Relaxed structures from a DFT study of these cases:
- bis(ethylcyclopentadienyl)ruthenium adsorbed on a full inhibitor layer of thiophene (bound by thiophene → C4H3S* + ½ H2; 4.7 per nm²) on bare Cu(111)
- the reaction Ru(EtCp)2 → C14H17Ru* + H* (by C-H scission; Ru(EtCp)2 = bis(ethylcyclopentadienyl)ruthenium) at a full inhibitor layer of thiophene (bound by thiophene → C4H3S* + ½ H2; 4.7 per nm²) on bare Cu(111)
- bis(ethylcyclopentadienyl)ruthenium adsorbed on a full inhibitor layer of thiophene (bound by thiophene → C4H3S* + ½ H2; 4.7 per nm²), less one molecule per cell, on bare Cu(111)
- the reaction Ru(EtCp)2 → C14H17Ru* + H* (by C-H scission; Ru(EtCp)2 = bis(ethylcyclopentadienyl)ruthenium) at a full inhibitor layer of thiophene (bound by thiophene → C4H3S* + ½ H2; 4.7 per nm²), less one molecule per cell, on bare Cu(111)

They can include metastable forms and reference structures, such as a clean host or a free molecule. Learned potentials proposed many of the starting structures, and made any amorphous part.

A slab (C42Cu108H39RuS7), relaxed in r2SCAN+rVV10 with the first 54 atoms held:
197
Lattice="13.0813 0 0 -6.5407 11.3288 0 0 0 30" pbc="T T F"
Cu 2.907 0 6
Cu 7.267 0 6
Cu 11.628 0 6
Cu 0.727 1.259 6
Cu 5.087 1.259 6
Cu 9.448 1.259 6
Cu -1.454 2.518 6
Cu 2.907 2.518 6
Cu 7.267 2.518 6
Cu 0.727 3.776 6
Cu 5.087 3.776 6
Cu 9.448 3.776 6
Cu -1.454 5.035 6
Cu 2.907 5.035 6
Cu 7.267 5.035 6
Cu -3.634 6.294 6
Cu 0.727 6.294 6
Cu 5.087 6.294 6
Cu -1.454 7.553 6
Cu 2.907 7.553 6
Cu 7.267 7.553 6
Cu -3.634 8.811 6
Cu 0.727 8.811 6
Cu 5.087 8.811 6
Cu -5.814 10.07 6
Cu -1.453 10.07 6
Cu 2.907 10.07 6
Cu 1.454 0 8.056
Cu 5.814 0 8.056
Cu 10.174 0 8.056
Cu -0.727 1.259 8.056
Cu 3.634 1.259 8.056
Cu 7.994 1.259 8.056
Cu 1.454 2.518 8.056
Cu 5.814 2.518 8.056
Cu 10.174 2.518 8.056
Cu -0.727 3.776 8.056
Cu 3.634 3.776 8.056
Cu 7.994 3.776 8.056
Cu -2.907 5.035 8.056
Cu 1.454 5.035 8.056
Cu 5.814 5.035 8.056
Cu -0.727 6.294 8.056
Cu 3.634 6.294 8.056
Cu 7.994 6.294 8.056
Cu -2.907 7.553 8.056
Cu 1.454 7.553 8.056
Cu 5.814 7.553 8.056
Cu -5.087 8.811 8.056
Cu -0.727 8.811 8.056
Cu 3.634 8.811 8.056
Cu -2.907 10.07 8.056
Cu 1.454 10.07 8.056
Cu 5.814 10.07 8.056
Cu 2.158 1.234 10.073
Cu 6.534 1.257 10.096
Cu 10.915 1.278 10.131
Cu -0.011 2.479 10.12
Cu 4.362 2.501 10.082
Cu 8.726 2.483 10.12
Cu -2.171 3.77 10.08
Cu 2.17 3.769 10.056
Cu 6.519 3.754 10.096
Cu -0.011 5.049 10.123
Cu 8.718 5.035 10.058
Cu -2.17 6.276 10.132
Cu 2.173 6.285 10.075
Cu 6.528 6.299 10.081
Cu -0.021 7.529 10.12
Cu 4.332 7.525 10.144
Cu 8.696 7.566 10.133
Cu -2.194 8.8 10.071
Cu 2.199 8.794 10.103
Cu 6.537 8.799 10.102
Cu -4.348 10.046 10.144
Cu -0.008 10.056 10.058
Cu 4.362 10.057 10.102
Cu 2.195 11.319 10.089
Cu 6.512 11.316 10.125
Cu 4.325 0.017 10.154
Cu 4.389 5.03 10.154
Cu 2.881 2.518 12.027
Cu 7.271 5.012 12.034
Cu 7.321 2.494 12.143
Cu 0.759 3.759 12.056
Cu 9.431 3.803 12.055
Cu 2.898 4.989 12.068
Cu 9.413 6.264 12.077
Cu 0.713 8.84 12.05
Cu 5.072 8.812 12.121
Cu 2.907 10.014 12.14
Cu 7.232 10.037 12.119
Cu -1.443 10.09 12.067
Cu 0.721 11.309 12.057
Cu 2.873 0.035 12.219
Cu 0.703 1.221 12.201
Cu 5.11 1.253 12.203
Cu 9.477 1.269 12.197
Cu -1.418 2.591 12.229
Cu 5.023 3.74 12.222
Cu -1.464 5.039 12.232
Cu 0.741 6.282 12.207
Cu 5.12 6.253 12.235
Cu 2.854 7.506 12.229
Cu 7.252 7.544 12.215
Cu -1.452 7.591 12.187
Cu -3.598 8.786 12.245
Cu 5.044 11.322 12.19
C 10.077 0.276 13.815
C 5.396 2.699 13.848
C 1.752 0.419 13.856
C -1.451 3.776 13.899
C 1.849 6.77 13.876
C 5.968 7.061 13.856
C -2.352 8.422 13.861
S 6.993 3.13 14.427
H -1.666 10.428 14.402
H 1.854 2.512 14.47
H 7.711 5.932 14.526
S 2.242 10.644 14.513
H 3.952 1.246 14.601
H 0.541 4.347 14.572
H 0.399 8.247 14.564
H 11.921 1.061 14.68
C 4.942 1.672 14.681
S 2.816 5.598 14.75
S 4.943 8.215 14.679
C -1.921 9.427 14.737
S -5.184 10.296 14.741
C 11.028 0.463 14.821
C 1.626 1.489 14.752
S 10.132 3.591 14.769
C -0.487 4.14 14.842
C 6.951 6.664 14.768
S -2.652 7.009 14.828
C 1.105 7.468 14.831
C 5.854 1.266 15.691
C 7.031 1.951 15.675
C 6.871 7.272 16.04
C 1.234 1.136 16.061
C 5.822 8.15 16.145
C -1.864 9.057 16.094
C 2.983 10.51 16.051
C 4.175 11.191 16.059
C -0.945 4.254 16.169
C 1.322 7.078 16.169
C -5.493 11.113 16.209
H 7.882 1.851 16.332
C -2.288 3.986 16.29
C 2.236 6.061 16.289
C -2.239 7.751 16.304
H 5.632 0.495 16.418
H 5.178 5.186 16.583
H 1.096 1.852 16.862
H 3.186 3.383 16.898
H 7.553 7.055 16.854
H -1.557 9.721 16.894
H 2.508 9.966 16.854
H 4.809 11.277 16.933
H -0.308 4.531 16.998
H 0.813 7.531 17.012
H 5.505 8.722 17.003
H -5.76 10.568 17.102
H 10.188 3.983 17.186
H 2.617 5.597 17.189
H -2.261 7.202 17.233
C 5.167 4.358 17.276
C 4.112 3.414 17.454
H 3.776 0.51 18.085
C 6.217 4.004 18.173
H 7.157 4.524 18.283
C 4.497 2.47 18.458
H 1.314 3.616 18.681
C 3.7 1.273 18.872
H 2.641 1.547 18.904
C 5.808 2.843 18.9
H 2.172 6.34 19.227
Ru 4.441 4.474 19.343
H 0.277 4.873 19.351
C 0.703 3.886 19.545
H -0.125 3.179 19.621
H 6.387 2.34 19.66
H 4.613 7.375 19.665
C 2.913 5.937 19.901
C 4.205 6.495 20.14
H 5.148 0.304 20.17
C 4.122 0.674 20.207
H -3.063 11.165 20.479
C 2.761 4.766 20.714
C 1.55 3.892 20.811
H 4.068 1.421 21.001
H 1.872 2.873 21.049
C 4.863 5.679 21.109
C 3.973 4.617 21.461
H 5.858 5.83 21.498
H 0.936 4.221 21.659
H 4.179 3.829 22.17

A slab (C42Cu108H39RuS7), relaxed in r2SCAN+rVV10 with the first 54 atoms held:
197
Lattice="13.0813 0 0 -6.5407 11.3288 0 0 0 30" pbc="T T F"
Cu 2.907 0 6
Cu 7.267 0 6
Cu 11.628 0 6
Cu 0.727 1.259 6
Cu 5.087 1.259 6
Cu 9.448 1.259 6
Cu -1.454 2.518 6
Cu 2.907 2.518 6
Cu 7.267 2.518 6
Cu 0.727 3.776 6
Cu 5.087 3.776 6
Cu 9.448 3.776 6
Cu -1.454 5.035 6
Cu 2.907 5.035 6
Cu 7.267 5.035 6
Cu -3.634 6.294 6
Cu 0.727 6.294 6
Cu 5.087 6.294 6
Cu -1.454 7.553 6
Cu 2.907 7.553 6
Cu 7.267 7.553 6
Cu -3.634 8.811 6
Cu 0.727 8.811 6
Cu 5.087 8.811 6
Cu -5.814 10.07 6
Cu -1.453 10.07 6
Cu 2.907 10.07 6
Cu 1.454 0 8.056
Cu 5.814 0 8.056
Cu 10.174 0 8.056
Cu -0.727 1.259 8.056
Cu 3.634 1.259 8.056
Cu 7.994 1.259 8.056
Cu 1.454 2.518 8.056
Cu 5.814 2.518 8.056
Cu 10.174 2.518 8.056
Cu -0.727 3.776 8.056
Cu 3.634 3.776 8.056
Cu 7.994 3.776 8.056
Cu -2.907 5.035 8.056
Cu 1.454 5.035 8.056
Cu 5.814 5.035 8.056
Cu -0.727 6.294 8.056
Cu 3.634 6.294 8.056
Cu 7.994 6.294 8.056
Cu -2.907 7.553 8.056
Cu 1.454 7.553 8.056
Cu 5.814 7.553 8.056
Cu -5.087 8.811 8.056
Cu -0.727 8.811 8.056
Cu 3.634 8.811 8.056
Cu -2.907 10.07 8.056
Cu 1.454 10.07 8.056
Cu 5.814 10.07 8.056
Cu 2.158 1.233 10.076
Cu 6.532 1.257 10.096
Cu 10.913 1.278 10.132
Cu -0.012 2.477 10.12
Cu 4.361 2.501 10.083
Cu 8.724 2.48 10.121
Cu -2.172 3.768 10.081
Cu 2.17 3.769 10.057
Cu 6.518 3.753 10.097
Cu -0.012 5.046 10.121
Cu 8.717 5.033 10.059
Cu -2.171 6.275 10.133
Cu 2.173 6.285 10.071
Cu 6.529 6.299 10.082
Cu -0.021 7.53 10.117
Cu 4.334 7.525 10.14
Cu 8.695 7.566 10.135
Cu -2.194 8.799 10.071
Cu 2.2 8.797 10.104
Cu 6.538 8.8 10.104
Cu -4.349 10.047 10.144
Cu -0.012 10.056 10.059
Cu 4.361 10.056 10.101
Cu 2.193 11.318 10.089
Cu 6.513 11.316 10.126
Cu 4.324 0.015 10.16
Cu 4.389 5.029 10.156
Cu 2.881 2.517 12.028
Cu 7.27 5.01 12.035
Cu 0.714 8.84 12.047
Cu 7.318 2.49 12.145
Cu 0.758 3.755 12.056
Cu 9.429 3.797 12.055
Cu 2.896 4.989 12.068
Cu 9.41 6.259 12.078
Cu 5.071 8.812 12.117
Cu 2.909 10.023 12.148
Cu 7.232 10.039 12.125
Cu -1.447 10.083 12.075
Cu 0.713 11.307 12.056
Cu 2.871 0.035 12.227
Cu 0.702 1.221 12.206
Cu 5.105 1.254 12.208
Cu 9.471 1.262 12.198
Cu -1.421 2.586 12.232
Cu 5.024 3.74 12.226
Cu -1.466 5.033 12.231
Cu 0.739 6.277 12.193
Cu 5.119 6.255 12.235
Cu 2.857 7.508 12.218
Cu 7.248 7.544 12.22
Cu -1.451 7.584 12.184
Cu -3.601 8.786 12.24
Cu 5.047 11.319 12.183
C 10.037 0.252 13.816
C 1.75 0.387 13.868
C 5.396 2.704 13.856
C -1.452 3.77 13.902
C 1.856 6.758 13.852
C 5.962 7.067 13.861
C -2.366 8.453 13.853
S 6.998 3.123 14.434
H -1.647 10.444 14.413
H 1.828 2.483 14.478
H 7.691 5.92 14.537
H 0.407 8.245 14.522
S 2.194 10.644 14.531
H 3.93 1.283 14.629
H 0.543 4.347 14.563
H 11.896 1.022 14.663
C 4.924 1.701 14.709
S 2.809 5.584 14.738
S 4.927 8.209 14.689
C -1.902 9.439 14.735
C 10.997 0.435 14.815
C 1.6 1.46 14.758
S 10.136 3.588 14.781
C -0.484 4.142 14.839
C 6.927 6.648 14.782
S -2.663 7.028 14.804
C 1.107 7.463 14.797
S -5.191 10.263 14.751
C 5.825 1.303 15.731
C 7.014 1.969 15.704
C 1.186 1.107 16.061
C 1.312 7.081 16.138
C 6.823 7.227 16.066
C -1.812 9.043 16.083
C 2.943 10.514 16.065
C 4.144 11.179 16.06
C -0.937 4.262 16.168
C 5.776 8.107 16.169
C -5.535 11.084 16.21
C -2.278 3.993 16.297
C 2.218 6.057 16.269
C -2.201 7.739 16.281
H 7.86 1.869 16.367
H 5.073 4.993 16.424
H 5.586 0.556 16.476
H 1.029 1.825 16.858
H 7.488 6.989 16.888
H -1.473 9.688 16.883
H 2.466 9.985 16.877
H 4.785 11.262 16.929
H -0.295 4.546 16.992
H 0.801 7.546 16.972
H 5.445 8.659 17.036
H 3.075 3.3 17.116
H -5.816 10.539 17.099
H 10.203 3.992 17.196
H 2.594 5.597 17.174
H -2.206 7.174 17.202
C 5.077 4.299 17.252
C 4.021 3.412 17.628
H 3.596 0.219 17.748
H 7.106 4.615 18.14
C 6.161 4.092 18.158
H 3.347 7.413 18.629
C 3.91 0.206 18.793
C 4.435 2.661 18.777
H 1.015 6.146 18.781
H -1.57 11.276 18.831
H 1.289 3.678 18.867
C 5.769 3.083 19.094
Ru 4.436 4.784 19.278
H -3.191 10.746 19.301
C 3.666 1.568 19.447
H 2.598 1.802 19.41
H -0.309 4.136 19.485
C 3.575 6.779 19.475
C 0.765 4.202 19.669
C 1.224 5.654 19.733
H 6.363 2.712 19.918
H 5.702 7.308 19.949
C 2.674 5.832 20.068
C 4.821 6.725 20.173
H 3.941 1.529 20.505
H 0.632 6.188 20.487
H 0.977 3.674 20.601
C 3.383 5.189 21.136
C 4.702 5.741 21.204
H 2.989 4.419 21.783
H 5.476 5.452 21.899

A slab (C28Cu108H21S7), relaxed in r2SCAN+rVV10 with the first 54 atoms held:
164
Lattice="13.0813 0 0 -6.5407 11.3288 0 0 0 25" pbc="T T F"
Cu 2.907 0 6
Cu 7.267 0 6
Cu 11.628 0 6
Cu 0.727 1.259 6
Cu 5.087 1.259 6
Cu 9.448 1.259 6
Cu -1.454 2.518 6
Cu 2.907 2.518 6
Cu 7.267 2.518 6
Cu 0.727 3.776 6
Cu 5.087 3.776 6
Cu 9.448 3.776 6
Cu -1.454 5.035 6
Cu 2.907 5.035 6
Cu 7.267 5.035 6
Cu -3.634 6.294 6
Cu 0.727 6.294 6
Cu 5.087 6.294 6
Cu -1.454 7.553 6
Cu 2.907 7.553 6
Cu 7.267 7.553 6
Cu -3.634 8.811 6
Cu 0.727 8.811 6
Cu 5.087 8.811 6
Cu -5.814 10.07 6
Cu -1.453 10.07 6
Cu 2.907 10.07 6
Cu 1.454 0 8.056
Cu 5.814 0 8.056
Cu 10.174 0 8.056
Cu -0.727 1.259 8.056
Cu 3.634 1.259 8.056
Cu 7.994 1.259 8.056
Cu 1.454 2.518 8.056
Cu 5.814 2.518 8.056
Cu 10.174 2.518 8.056
Cu -0.727 3.776 8.056
Cu 3.634 3.776 8.056
Cu 7.994 3.776 8.056
Cu -2.907 5.035 8.056
Cu 1.454 5.035 8.056
Cu 5.814 5.035 8.056
Cu -0.727 6.294 8.056
Cu 3.634 6.294 8.056
Cu 7.994 6.294 8.056
Cu -2.907 7.553 8.056
Cu 1.454 7.553 8.056
Cu 5.814 7.553 8.056
Cu -5.087 8.811 8.056
Cu -0.727 8.811 8.056
Cu 3.634 8.811 8.056
Cu -2.907 10.07 8.056
Cu 1.454 10.07 8.056
Cu 5.814 10.07 8.056
Cu 2.158 1.232 10.073
Cu 6.531 1.256 10.092
Cu 10.913 1.28 10.13
Cu -0.012 2.479 10.118
Cu 4.361 2.502 10.078
Cu 8.722 2.482 10.121
Cu -2.173 3.77 10.082
Cu 2.169 3.77 10.057
Cu 6.52 3.753 10.096
Cu -0.009 5.048 10.122
Cu 8.718 5.036 10.057
Cu -2.17 6.276 10.133
Cu 2.174 6.286 10.075
Cu 6.529 6.3 10.079
Cu -0.018 7.528 10.122
Cu 4.334 7.526 10.138
Cu 8.697 7.566 10.136
Cu -2.193 8.799 10.071
Cu 2.201 8.796 10.111
Cu 6.539 8.803 10.104
Cu -4.35 10.046 10.143
Cu -0.01 10.054 10.059
Cu 4.359 10.057 10.1
Cu 2.192 11.318 10.088
Cu 6.512 11.315 10.122
Cu 4.324 0.015 10.158
Cu 4.388 5.029 10.155
Cu 2.88 2.516 12.022
Cu 7.269 5.006 12.035
Cu 7.311 2.481 12.149
Cu 0.755 3.755 12.057
Cu 9.421 3.797 12.057
Cu 2.896 4.986 12.072
Cu 9.413 6.26 12.077
Cu 0.716 8.837 12.053
Cu 5.071 8.816 12.113
Cu 7.233 10.043 12.129
Cu -1.447 10.085 12.072
Cu 0.707 11.308 12.054
Cu 2.872 0.034 12.221
Cu 0.695 1.22 12.196
Cu 5.101 1.26 12.205
Cu 9.469 1.266 12.19
Cu -1.42 2.588 12.23
Cu 5.034 3.736 12.217
Cu -1.462 5.036 12.23
Cu 0.749 6.277 12.211
Cu 5.121 6.256 12.224
Cu 2.86 7.507 12.23
Cu 7.251 7.546 12.215
Cu -1.444 7.583 12.188
Cu -3.593 8.786 12.238
Cu 2.905 10.027 12.155
Cu 5.042 11.321 12.175
C 9.998 0.248 13.811
C 5.956 7.083 13.845
C -2.338 8.484 13.85
C 1.732 0.347 13.85
C 5.391 2.689 13.855
C -1.438 3.783 13.899
C 1.933 6.696 13.879
H 1.753 2.449 14.446
H -1.575 10.47 14.391
S 6.967 3.116 14.485
H 7.668 5.915 14.525
S 2.125 10.691 14.539
H 11.878 0.975 14.649
H 3.842 1.374 14.647
H 0.543 4.353 14.609
H 0.456 8.13 14.599
C 1.55 1.423 14.731
S 10.128 3.6 14.74
S 2.909 5.507 14.723
S 4.92 8.222 14.676
C -1.849 9.47 14.72
S -5.174 10.221 14.745
C 10.963 0.414 14.807
C 4.831 1.79 14.765
C 6.907 6.644 14.771
S -2.666 7.078 14.819
C 1.166 7.348 14.847
C -0.491 4.148 14.859
C 5.647 1.472 15.88
C 6.862 2.099 15.863
C 1.147 1.071 16.037
C 6.793 7.208 16.061
C -1.762 9.087 16.072
C 2.874 10.555 16.073
C 4.097 11.178 16.058
C -0.977 4.261 16.177
C 1.372 6.915 16.174
C 5.754 8.098 16.162
C -5.541 11.046 16.196
C 10.759 3.998 16.273
C 2.296 5.905 16.268
C -2.18 7.794 16.285
H 7.669 2.032 16.577
H 5.332 0.804 16.673
H 0.982 1.793 16.828
H 7.449 6.955 16.885
H -1.405 9.737 16.861
H 2.384 10.047 16.891
H 4.745 11.247 16.923
H -0.356 4.538 17.02
H 0.848 7.332 17.026
H 5.419 8.646 17.029
H -5.808 10.5 17.089
H 10.138 3.999 17.157
H 2.654 5.402 17.154
H -2.202 7.242 17.213

A slab (C42Cu108H39RuS7), relaxed in r2SCAN+rVV10 with the first 54 atoms held:
197
Lattice="13.0813 0 0 -6.5407 11.3288 0 0 0 30" pbc="T T F"
Cu 2.907 0 6
Cu 7.267 0 6
Cu 11.628 0 6
Cu 0.727 1.259 6
Cu 5.087 1.259 6
Cu 9.448 1.259 6
Cu -1.454 2.518 6
Cu 2.907 2.518 6
Cu 7.267 2.518 6
Cu 0.727 3.776 6
Cu 5.087 3.776 6
Cu 9.448 3.776 6
Cu -1.454 5.035 6
Cu 2.907 5.035 6
Cu 7.267 5.035 6
Cu -3.634 6.294 6
Cu 0.727 6.294 6
Cu 5.087 6.294 6
Cu -1.454 7.553 6
Cu 2.907 7.553 6
Cu 7.267 7.553 6
Cu -3.634 8.811 6
Cu 0.727 8.811 6
Cu 5.087 8.811 6
Cu -5.814 10.07 6
Cu -1.453 10.07 6
Cu 2.907 10.07 6
Cu 1.454 0 8.056
Cu 5.814 0 8.056
Cu 10.174 0 8.056
Cu -0.727 1.259 8.056
Cu 3.634 1.259 8.056
Cu 7.994 1.259 8.056
Cu 1.454 2.518 8.056
Cu 5.814 2.518 8.056
Cu 10.174 2.518 8.056
Cu -0.727 3.776 8.056
Cu 3.634 3.776 8.056
Cu 7.994 3.776 8.056
Cu -2.907 5.035 8.056
Cu 1.454 5.035 8.056
Cu 5.814 5.035 8.056
Cu -0.727 6.294 8.056
Cu 3.634 6.294 8.056
Cu 7.994 6.294 8.056
Cu -2.907 7.553 8.056
Cu 1.454 7.553 8.056
Cu 5.814 7.553 8.056
Cu -5.087 8.811 8.056
Cu -0.727 8.811 8.056
Cu 3.634 8.811 8.056
Cu -2.907 10.07 8.056
Cu 1.454 10.07 8.056
Cu 5.814 10.07 8.056
Cu 4.337 0.011 10.099
Cu 2.177 1.275 10.107
Cu 6.521 1.264 10.098
Cu 10.891 1.283 10.142
Cu -0.004 2.487 10.118
Cu 4.322 2.506 10.13
Cu 8.708 2.471 10.122
Cu 6.474 3.755 10.108
Cu 10.899 3.766 10.077
Cu -0.017 5.007 10.076
Cu 8.701 5.016 10.059
Cu -2.172 6.265 10.128
Cu 2.187 6.263 10.091
Cu 6.518 6.289 10.08
Cu -0.026 7.548 10.082
Cu 4.362 7.522 10.109
Cu 8.697 7.56 10.131
Cu -2.194 8.797 10.066
Cu 2.204 8.803 10.104
Cu 6.556 8.81 10.109
Cu -4.341 10.052 10.133
Cu 0.005 10.059 10.052
Cu 4.369 10.057 10.077
Cu -6.525 11.324 10.106
Cu 2.185 11.315 10.071
Cu 2.211 3.766 10.169
Cu 4.343 5.02 10.241
Cu 0.723 3.788 12.049
Cu 7.248 4.997 12.036
Cu 0.648 6.296 12.028
Cu -1.425 10.08 12.034
Cu 2.965 0.03 12.119
Cu 7.283 2.505 12.131
Cu 9.415 3.746 12.057
Cu 9.4 6.223 12.065
Cu 2.895 7.558 12.118
Cu 0.726 8.808 12.058
Cu 5.096 8.832 12.101
Cu 2.944 10.065 12.136
Cu 0.702 11.308 12.06
Cu 5.105 11.327 12.079
Cu 9.407 1.176 12.248
Cu 0.715 1.264 12.162
Cu 5.105 1.254 12.15
Cu -1.462 2.539 12.245
Cu -1.495 5.003 12.231
Cu 5.119 6.262 12.247
Cu 7.254 7.532 12.207
Cu -1.462 7.561 12.182
Cu -3.583 8.754 12.225
Cu 7.277 10.043 12.155
Cu 4.894 3.696 12.275
Cu 2.811 5.122 12.329
C 1.955 0.367 13.72
C -1.556 3.698 13.914
C 5.951 7.102 13.86
C -2.415 8.425 13.86
C 2.907 11.142 13.871
C 5.19 2.758 14.017
H 1.762 2.516 14.074
C 2.505 5.76 14.161
H 0.727 7.02 14.164
C 1.415 1.514 14.328
S 6.893 3.12 14.345
H -1.396 10.297 14.336
H 11.175 0.895 14.616
H 0.42 4.348 14.558
H 7.665 5.949 14.555
S -5.198 10.304 14.592
H 3.964 1.062 14.695
C 1.553 6.593 14.734
S 4.918 8.258 14.665
C -1.732 9.325 14.687
S 1.738 10.114 14.672
C 10.337 0.252 14.849
C 4.884 1.624 14.832
S 10.024 3.559 14.789
C -0.611 4.163 14.831
C 6.906 6.685 14.791
S -2.754 7.019 14.821
C 0.543 1.247 15.425
C 7.151 1.777 15.405
S 3.601 5.367 15.475
C 5.993 1.095 15.575
C -6.135 11.247 15.681
H 8.124 1.573 15.828
Cu 4.194 3.279 15.872
H 0.048 2.017 16.002
C -1.498 8.875 16.001
C -1.084 4.383 16.142
C 1.672 6.858 16.123
C 6.805 7.285 16.066
H 5.913 0.215 16.197
C -2.009 7.62 16.231
C 5.757 8.166 16.157
C 2.433 10.3 16.226
C 3.529 11.127 16.159
C 10.661 4.095 16.282
H 2.479 2.197 16.43
H 6.345 10.777 16.441
C 2.742 6.235 16.689
H 0.978 7.491 16.661
H -0.969 9.446 16.755
H 6.611 3.666 16.893
H -0.462 4.755 16.947
H 7.478 7.065 16.886
H -2.805 11.26 16.913
H 10.668 0.072 17.022
H 5.423 8.727 17.018
H -1.959 7.033 17.136
H 2.038 9.784 17.089
H 10.044 4.183 17.165
C 2.646 2.352 17.493
H 3.083 6.255 17.712
H 5.343 5.841 17.8
C 6.243 3.8 17.899
H 1.676 4.329 17.886
H -4.892 10.407 18.014
C -2.921 11.306 17.998
H 6.89 1.015 18.076
H 9.036 2.246 18.15
H -3.57 9.241 18.099
C 2.124 3.429 18.278
C 3.147 1.34 18.383
C 5.579 4.969 18.389
C -3.905 10.221 18.442
H -1.936 11.11 18.434
Ru 4.267 3.22 18.72
C 7.144 1.574 18.978
C 8.662 1.752 19.049
C 6.423 2.883 18.984
H 9.162 0.785 19.123
H -4.003 10.199 19.529
C 2.307 3.099 19.649
C 2.94 1.818 19.711
H 6.798 0.982 19.831
C 5.347 4.789 19.781
H 8.949 2.356 19.912
C 5.866 3.509 20.146
H 4.863 5.492 20.442
H 2.028 3.712 20.492
H 3.217 1.293 20.614
H 5.841 3.07 21.133

A slab (C28Cu108H21S7), relaxed in r2SCAN+rVV10 with the first 54 atoms held:
164
Lattice="13.0813 0 0 -6.5407 11.3288 0 0 0 25" pbc="T T F"
Cu 2.907 0 6
Cu 7.267 0 6
Cu 11.628 0 6
Cu 0.727 1.259 6
Cu 5.087 1.259 6
Cu 9.448 1.259 6
Cu -1.454 2.518 6
Cu 2.907 2.518 6
Cu 7.267 2.518 6
Cu 0.727 3.776 6
Cu 5.087 3.776 6
Cu 9.448 3.776 6
Cu -1.454 5.035 6
Cu 2.907 5.035 6
Cu 7.267 5.035 6
Cu -3.634 6.294 6
Cu 0.727 6.294 6
Cu 5.087 6.294 6
Cu -1.454 7.553 6
Cu 2.907 7.553 6
Cu 7.267 7.553 6
Cu -3.634 8.811 6
Cu 0.727 8.811 6
Cu 5.087 8.811 6
Cu -5.814 10.07 6
Cu -1.453 10.07 6
Cu 2.907 10.07 6
Cu 1.454 0 8.056
Cu 5.814 0 8.056
Cu 10.174 0 8.056
Cu -0.727 1.259 8.056
Cu 3.634 1.259 8.056
Cu 7.994 1.259 8.056
Cu 1.454 2.518 8.056
Cu 5.814 2.518 8.056
Cu 10.174 2.518 8.056
Cu -0.727 3.776 8.056
Cu 3.634 3.776 8.056
Cu 7.994 3.776 8.056
Cu -2.907 5.035 8.056
Cu 1.454 5.035 8.056
Cu 5.814 5.035 8.056
Cu -0.727 6.294 8.056
Cu 3.634 6.294 8.056
Cu 7.994 6.294 8.056
Cu -2.907 7.553 8.056
Cu 1.454 7.553 8.056
Cu 5.814 7.553 8.056
Cu -5.087 8.811 8.056
Cu -0.727 8.811 8.056
Cu 3.634 8.811 8.056
Cu -2.907 10.07 8.056
Cu 1.454 10.07 8.056
Cu 5.814 10.07 8.056
Cu 2.153 1.242 10.078
Cu 6.561 1.238 10.11
Cu 10.924 1.254 10.138
Cu -0.015 2.499 10.08
Cu 4.365 2.521 10.076
Cu 8.678 2.502 10.106
Cu 2.173 3.783 10.087
Cu 6.525 3.758 10.088
Cu 10.896 3.765 10.084
Cu -0.012 5.041 10.102
Cu 8.71 5.027 10.067
Cu -2.168 6.27 10.147
Cu 2.183 6.291 10.09
Cu 6.51 6.292 10.08
Cu -0.023 7.534 10.135
Cu 4.335 7.556 10.14
Cu 8.717 7.554 10.085
Cu -2.189 8.79 10.068
Cu 2.206 8.799 10.14
Cu 6.509 8.818 10.116
Cu -4.373 10.031 10.135
Cu 0.009 10.061 10.08
Cu -2.191 11.314 10.067
Cu 2.186 11.305 10.073
Cu 6.534 11.302 10.093
Cu 4.36 5.021 10.166
Cu 4.348 10.061 10.213
Cu 2.935 0.001 12.078
Cu 5.064 1.216 12.056
Cu 0.714 1.284 12.129
Cu 9.45 1.281 12.057
Cu 2.902 2.494 12.062
Cu 0.735 3.751 12.057
Cu 9.376 3.772 12.069
Cu 7.257 5.058 12.073
Cu 9.41 6.24 12.084
Cu 7.285 7.537 12.069
Cu 0.7 8.796 12.077
Cu -1.441 10.075 12.053
Cu 7.276 0.004 12.17
Cu 11.675 0.012 12.212
Cu 7.21 2.515 12.248
Cu -1.476 2.572 12.202
Cu 5.088 3.747 12.228
Cu -1.458 5.015 12.239
Cu 2.877 4.981 12.167
Cu 0.729 6.259 12.163
Cu 5.106 6.303 12.163
Cu -1.471 7.576 12.241
Cu -3.603 8.771 12.199
Cu 7.27 10.029 12.182
Cu 2.852 7.522 12.254
Cu 5.073 8.785 12.262
Cu 2.871 10.118 12.283
C 0.186 0.407 13.795
C 2.201 6.385 13.817
C 6.117 2.991 13.896
C -1.247 3.793 13.872
C -2.553 8.364 13.891
C 1.788 10.937 13.86
C 5.353 8.295 14.114
H 7.304 7.331 14.35
H 4.73 1.389 14.435
H 9.354 1.458 14.398
H 0.851 3.719 14.485
H -1.954 10.364 14.517
S -4.968 10.89 14.452
S 3.46 5.45 14.615
H 0.292 7.148 14.557
C 8.8 0.591 14.737
H 11.388 1.021 14.705
C 12.332 0.507 14.819
C 5.331 2.232 14.771
C -0.193 3.689 14.784
S 10.362 3.674 14.794
S 6.869 4.239 14.848
C 1.198 6.593 14.769
S -2.945 6.937 14.807
C 6.386 7.682 14.817
C -2.234 9.361 14.816
S 0.895 9.804 14.819
S 4.127 8.717 15.264
C 1.451 6.05 16.045
C -5.663 10.669 16.004
C 6.173 11.237 16.04
C 8.473 0.405 16.089
C 5.341 2.656 16.113
C -0.573 3.52 16.128
C 2.643 5.378 16.115
C 6.173 7.547 16.208
C -2.299 8.973 16.17
C -1.936 3.492 16.298
C 6.139 3.758 16.313
C -2.678 7.661 16.329
C 1.178 10.601 16.295
C 4.968 8.068 16.602
H -5.134 10.139 16.78
H 8.768 1.083 16.881
H 4.781 2.17 16.902
H 0.134 3.41 16.94
H 0.767 6.151 16.878
H 6.891 7.099 16.885
H 5.538 11.223 16.916
H 3.096 4.88 16.96
H -2.067 9.636 16.996
H 10.589 3.369 17.216
H 6.319 4.292 17.234
H -2.787 7.101 17.246
H 0.788 10.216 17.226
H 4.552 8.116 17.597
